DFT results

When MoSeTe (P63mc) is calculated with optB88-vdW, the calculated band gap is 0.00 eV. When Co4Ga3Hf (Im-3m) is calculated with HSE12, the calculated band gap is 0.00 eV. When O2Sr (C2/c) (under 7.5 GPa pressure) is calculated with vdW-DF, the calculated band gap is 2.81 eV. We ran HISS on IrLaSr2Y (P4/mmm) and found that its calculated band gap is 0.00 eV. We ran PBEsol+DMFT on CNb2Zn (P6_3/mmc) ((10-10) in-plane biaxial strain of -1%) and found that its calculated band gap is 0.00 eV. We ran HISS+SOC on Cd2S3TeZn2 (R3m) ((0001)-plane biaxial strain: -3%, cell clamped out of plane) and found that its calculated band gap is 0.42 eV. We ran rVV10 on InGaAt6 (C2) and found that its calculated band gap is 0.25 eV. When La2FeAlO6 (I4/m) (+3% biaxial strain in the (001) plane) is calculated with PBEsol+DMFT (remark: not the ground state), the calculated band gap is 3.21 eV. When Cu4GeS3Se5SiZn2 (P1) is calculated with DFT-HSE06, the calculated band gap is 1.64 eV. When CuIrTi4 (P4/mmm) is calculated with DFT-PBEsol, the calculated band gap is 0.00 eV. We ran DFT-HSE06 on RbIrSe2 (R-3m) (on the lattice of KIrSe2) and found that its calculated band gap is 1.98 eV. When SrS3 (Aea2) is calculated with WC, the calculated band gap is 0.85 eV. We ran r²SCAN+SOC on Li2MgGeSe3S (P1) and found that its calculated band gap is 2.56 eV. When F2Sr (P4_2/mnm) is calculated with DFT-r2SCAN, the calculated band gap is 7.04 eV. We ran DFT (LDA) on CdS2Sn (R-3m) (in the unit cell of PbSnS2) and found that its calculated band gap is 0.32 eV. We ran HSE03 on Ta3GeC (Cmcm) and found that its calculated band gap is 0.00 eV.